First-principles data

Q: What does SCAN give for trigonal Ni2CuIn3 [P-3m1, No. 164] (remark: doubtful: it includes the strain energy of another functional's geometry)?
A: The ΔEf is -0.03 eV atom⁻¹.

Task: estimate the HISS result for tetragonal CdSiN2 [I-42d, No. 122].
Answer: lowest zone-center optical phonon frequency (negative if imaginary) 135.8 cm-1